β-Si3N4 (P63/m) (at 4 GPa, started as P63) was studied in GFN1-xTB (tight binding), where its relative enthalpy ΔH vs. the I4̄3d polymorph equals -83.63 meV per atom.